First-principles data

The (Fe_{Ga}–Hᵢ) defect complex in beta-Ga₂O₃ in C2/m (in its lowest form at each charge) was studied in r²SCAN (remark: the supercell may bias an open shell's anisotropy; not checked against measurements), where its strain derivative of the defect formation energy, dE_f/dε, for biaxial tension in the (001) plane, q = +1, EF at the VBM equals -60 meV/% and its formation energy change per unit tensile strain under [100] uniaxial stress, q = +1, EF at the valence band maximum equals -16 meV/%.
Within HSE06, the (Mg_{Si}–N_{O}) defect complex in α-quartz SiO₂ (in its lowest form at each charge) (remark: the supercell may bias an open shell's anisotropy; depends on the cell's size; not checked against measurements) is found to have a strain derivative of the defect formation energy, dE_f/dε, for biaxial tension in the (001) plane, q = +1, EF at the VBM of -1 meV/%, a lowest slope of formation energy vs. tensile strain among defect orientations, uniaxial stress along [100], charge +1, Fermi level at the valence band maximum of -12 meV/% and a formation energy change per unit tensile strain under [100] uniaxial stress, highest value over orientations, q = +1, EF at the valence band maximum of 9 meV/%.
Within HSEsol, the (Zn_{In}–Hᵢ) defect complex in c-In₂O₃ (in its lowest form at each charge) (remark: the supercell may bias an open shell's anisotropy; not checked against measurements) is found to have a (dE_f/dε_∥)_min over orientations, (001) biaxial strain, tension positive, q = +1, EF = E_VBM of -32 meV/%, a max. slope of formation energy vs. (001) biaxial tensile strain across orientational variants of the defect, q = +1, EF = VBM of 61 meV/%, a lowest slope of formation energy vs. tensile strain among defect orientations, uniaxial stress along [110], charge +1, Fermi level at the valence band maximum of -19 meV/% and a formation energy change per unit tensile strain under [110] uniaxial stress, highest value over orientations, q = +1, EF at the valence band maximum of 38 meV/%.
Within r²SCAN, the (Ta_{Hf}–V_{O}) defect complex in ordered Hf₀.₅Zr₀.₅O₂ in Pc (an ordered alloy, in its lowest form at each charge) (remark: the supercell may bias an open shell's anisotropy; not checked against measurements) is found to have a slope of the defect formation energy versus biaxial strain in the (001) plane (tensile positive) for charge state 0 of 48 meV/% and a strain coefficient of the formation energy for uniaxial stress along [100], tension positive, charge state q = 0 of 21 meV/%.
Os_{Ge} in rutile GeO₂ in P4₂/mnm (in its lowest form at each charge) was studied in DD-r2SCAN (remark: the supercell may bias an open shell's anisotropy; not checked against measurements), where its slope of the defect formation energy versus biaxial strain in the (001) plane (tensile positive) for charge state 0 equals -48 meV/% and its strain coefficient of the formation energy for uniaxial stress along [100], tension positive, charge state q = 0 equals -12 meV/%.
Within HSE06, the (Mg_{Al}–Cuᵢ) defect complex in α-Al₂O₃ (in its lowest form at each charge) (remark: the supercell may bias an open shell's anisotropy; not checked against measurements) is found to have a strain derivative of the defect formation energy, dE_f/dε, for biaxial tension in the (001) plane, q = +1, EF at the VBM of -95 meV/%, a lowest slope of formation energy vs. tensile strain among defect orientations, uniaxial stress along [100], charge +1, Fermi level at the valence band maximum of -65 meV/% and a formation energy change per unit tensile strain under [100] uniaxial stress, highest value over orientations, q = +1, EF at the valence band maximum of -15 meV/%.
The (Nb_{Hf}–Y_{Hf}) defect complex in monoclinic HfO₂ in P2₁/c (in its lowest form at each charge) was studied in HSE06 (remark: the supercell may bias an open shell's anisotropy; not checked against measurements), where its strain derivative of the defect formation energy, dE_f/dε, for biaxial tension in the (001) plane, q = +1, EF at the VBM equals -51 meV/% and its formation energy change per unit tensile strain under [100] uniaxial stress, q = +1, EF at the valence band maximum equals -8 meV/%.
The (Cu_{Ga}–Si_{As}) defect complex in zinc-blende GaAs (in its lowest form at each charge) was studied in HSE06 (remark: the pair may not be bound), where its strain derivative of the defect formation energy, dE_f/dε, for biaxial tension in the (001) plane, q = -3, EF at the VBM equals 6 meV/%, its lowest slope of formation energy vs. tensile strain among defect orientations, uniaxial stress along [110], charge -3, Fermi level at the valence band maximum equals 2 meV/% and its formation energy change per unit tensile strain under [110] uniaxial stress, highest value over orientations, q = -3, EF at the valence band maximum equals 4 meV/%.
F on O's site next to Zr on Y's site in cubic Y2O3 in Ia-3 (in its lowest form at each charge) was studied in DD-r2SCAN (remark: the supercell may bias an open shell's anisotropy; not checked against measurements), where its (dE_f/dε_∥)_min over orientations, (001) biaxial strain, tension positive, q = +1, EF = E_VBM equals 8 meV/%, its max. slope of formation energy vs. (001) biaxial tensile strain across orientational variants of the defect, q = +1, EF = VBM equals 37 meV/%, its lowest slope of formation energy vs. tensile strain among defect orientations, uniaxial stress along [110], charge +1, Fermi level at the valence band maximum equals -13 meV/% and its formation energy change per unit tensile strain under [110] uniaxial stress, highest value over orientations, q = +1, EF at the valence band maximum equals 43 meV/%.
Within r²SCAN, the (Cl_{O}–Nb_{Zr}) defect complex in m-ZrO₂ (in its lowest form at each charge) (remark: the supercell may bias an open shell's anisotropy; not checked against measurements) is found to have a slope of the defect formation energy versus biaxial strain in the (001) plane (tensile positive) for charge state 0 of -214 meV/% and a strain coefficient of the formation energy for uniaxial stress along [100], tension positive, charge state q = 0 of -11 meV/%.
Within HSE06, the (N_{O}–Zn_{Sn}) defect complex in tetragonal rutile SnO₂ (in its lowest form at each charge) (remark: the supercell may bias an open shell's anisotropy; not checked against measurements) is found to have a slope of the defect formation energy versus biaxial strain in the (001) plane (tensile positive) for charge state 0 of 17 meV/%, a rate of change of the formation energy with uniaxial-stress tensile strain along [100], q = 0, lowest value over orientations of -36 meV/% and a maximum ∂E_form/∂ε over orientations, uniaxial tension along [100] with lateral relaxation, charge state 0 of 43 meV/%.
The (F_{O}–V_{O}) defect complex in hexagonal La₂O₃ (in its lowest form at each charge) was studied in DD-r2SCAN (remark: the supercell may bias an open shell's anisotropy; not checked against measurements), where its strain derivative of the defect formation energy, dE_f/dε, for biaxial tension in the (001) plane, q = -1, EF at the VBM equals -118 meV/%, its lowest slope of formation energy vs. tensile strain among defect orientations, uniaxial stress along [100], charge -1, Fermi level at the valence band maximum equals -32 meV/% and its formation energy change per unit tensile strain under [100] uniaxial stress, highest value over orientations, q = -1, EF at the valence band maximum equals -4 meV/%.
Within HSEsol, the (Mg_{Al}–Si_{Al}) defect complex in rhombohedral perovskite LaAlO₃ (in its lowest form at each charge) (remark: rough, as the host's stress is far from linear; the supercell may bias an open shell's anisotropy; not checked against measurements) is found to have a strain derivative of the defect formation energy, dE_f/dε, for biaxial tension in the (001) plane, q = +2, EF at the VBM of -159 meV/%, a lowest slope of formation energy vs. tensile strain among defect orientations, uniaxial stress along [100], charge +2, Fermi level at the valence band maximum of -39 meV/% and a formation energy change per unit tensile strain under [100] uniaxial stress, highest value over orientations, q = +2, EF at the valence band maximum of -13 meV/%.
Within HSEsol, Al on Mg's site next to a vacancy of Mg in MgO in Fm-3m (in its lowest form at each charge) (remark: the supercell may bias an open shell's anisotropy; not checked against measurements) is found to have a min. slope of formation energy vs. (001) biaxial tensile strain across orientational variants of the defect, charge 0 of 36 meV/%, a (dE_f/dε_∥)_max over orientations, (001) biaxial strain, tension positive, q = 0 of 47 meV/%, a rate of change of the formation energy with uniaxial-stress tensile strain along [110], q = 0, lowest value over orientations of 3 meV/% and a maximum ∂E_form/∂ε over orientations, uniaxial tension along [110] with lateral relaxation, charge state 0 of 30 meV/%.
Within HSE06, the (Zn_{Cu}–Zn_{Cu}) defect complex in cuprite (Cu₂O) (in its lowest form at each charge) (remark: the supercell may bias an open shell's anisotropy; not checked against measurements) is found to have a (dE_f/dε_∥)_min over orientations, (001) biaxial strain, tension positive, q = +1, EF = E_VBM of -36 meV/%, a max. slope of formation energy vs. (001) biaxial tensile strain across orientational variants of the defect, q = +1, EF = VBM of 0 meV/%, a lowest slope of formation energy vs. tensile strain among defect orientations, uniaxial stress along [110], charge +1, Fermi level at the valence band maximum of -16 meV/% and a formation energy change per unit tensile strain under [110] uniaxial stress, highest value over orientations, q = +1, EF at the valence band maximum of 0 meV/%.